Within r²SCAN+rVV10, the reaction [C4H9S]* + HfCl4 → Cl* + [C4H9S]HfCl3* at a full inhibitor layer of butanethiol (bound by BuSH → C4H9S* + ½ H2; 6.1 per nm²), less one molecule per cell, on bare W(110) (1.48 nm² cell) (remark: not checked against measurements; the reference layer relaxed to a lower form; the top may be a constrained point on the way into the layer) is found to have a transition-state energy referenced to the reactants at infinite separation of 0.21 eV. The reaction [C4H9S]* + InMe3 → Me* + [C4H9S]InMe2 (InMe3 = trimethylindium) at a full inhibitor layer of butanethiol (bound by BuSH → C4H9S* + ½ H2; 5.6 per nm²), less one molecule per cell, on bare TiN(100) (1.78 nm² cell, gas at 10 Pa) was studied in transition-state theory on optB88-vdW//r²SCAN+rVV10 (remark: not checked against measurements; from a constrained structure, not a true saddle; in the adsorbed product the ligand only bridges to the surface; the products lie above the transition state; the reference layer relaxed to a lower form; the top may be a constrained point on the way into the layer; with estimated vibrations), where its log10 of the rate constant of the reverse reaction in s⁻¹ at 250 °C equals 12.4. The reaction Hf(NMe2)4 → Hf(NMe2)3* + NMe2* (Hf(NMe2)4 = tetrakis(dimethylamido)hafnium) at a full inhibitor layer of (dimethylamino)trimethylsilane (bound by SiMe3(NMe2) → SiC5H14N* + ½ H2; 2.2 per nm²) on bare Ru(10-10) (0.92 nm² cell) was studied in r²SCAN+rVV10 (remark: an unconfirmed saddle; r2SCAN+rVV10's magnetism here may be an artefact; the inhibitors move aside, over an unknown barrier), where its q_Bader of the reacting Ru atom at the transition state equals 0.09 e, its q_Bader of the reacting Hf atom at the transition state equals 2.32 e and its q_Bader of the reacting N atom at the transition state equals -1.10 e. The reaction HfCl4 → HfCl3* + Cl* at a full inhibitor layer of imidazole (bound by imidazole → C3H3N2* + ½ H2; 6.1 per nm²), less one molecule per cell, on bare Cu(111) (1.48 nm² cell, gas at 10 Pa) was studied in transition-state theory on rev-vdW-DF2//r²SCAN+rVV10 (remark: not checked against measurements; the product can fall back, so it assumes a further step that takes 1 s; with estimated vibrations), where its log10 of the net turnover frequency in s⁻¹ at 150 °C, neglecting competing reactions equals -20.8, its log10 of the net turnover frequency in s⁻¹ at 250 °C, neglecting competing reactions equals -19.1 and its log10 of the net turnover frequency in s⁻¹ at 350 °C, neglecting competing reactions equals -18.0. Within ωB97M-V//r²SCAN+rVV10, the reaction O-[C5H10F3Si]* + Ru(EtCp)2 → O-Ru(EtCp)* + [C5H10F3Si]EtCp (Ru(EtCp)2 = bis(ethylcyclopentadienyl)ruthenium) at a full inhibitor layer of (dimethylamino)dimethyl(3,3,3-trifluoropropyl)silane (bound by SiMe2(C2H4CF3)(NMe2) + H* → SiC5H10F3* + C2H7N; 2.1 per nm²) on a-SiO2 slab with 4.1 surface OH per nm² (surface cell area 1.45 nm²) (remark: not checked against measurements; one patch of a glass that a learned potential made; the slab has a lower form) is found to have a final-state energy with products adsorbed, relative to reactants at infinite separation of 2.45 eV and a net reaction energy with reactants and products at infinite separation of 3.92 eV. The reaction [C2H3O2]* + Hf(NO3)4 → NO3* + [C2H3O2]Hf(NO3)3* at a full inhibitor layer of acetic acid (bound by AcOH + OH* → C2H3O2* + H2O; 6.7 per nm²), less one molecule per cell, on amorphous HfO2 with 6.7 OH per nm² (1.19 nm² cell, gas at 10 Pa) was studied in transition-state theory on ωB97M-V//r²SCAN+rVV10 (remark: not checked against measurements; from a constrained structure, not a true saddle; one patch of a glass that a learned potential made; the product can fall back, so it assumes a further step that takes 1 s; with estimated vibrations), where its log10 of the net turnover frequency in s⁻¹ at 150 °C, neglecting competing reactions equals -10.3, its log10 of the net turnover frequency in s⁻¹ at 250 °C, neglecting competing reactions equals -9.2 and its log10 of the net turnover frequency in s⁻¹ at 350 °C, neglecting competing reactions equals -10.3.